Calculated properties

weberite-type GaMgAg2F7 / r2SCAN meta-GGA / number of electrons in occupied 2p states per F atom 5.7 / VBM-referenced center of mass of the occupied F 2p partial DOS -4.06 eV
TiPbOF4 in Pbcm, no. 57 / r2SCAN+rVV10 / number of electrons in occupied 2p states per O atom 4.8 / VBM-referenced center of mass of the occupied O 2p partial DOS -1.53 eV / number of electrons in occupied 2p states per F atom 5.6 / VBM-referenced center of mass of the occupied F 2p partial DOS -2.53 eV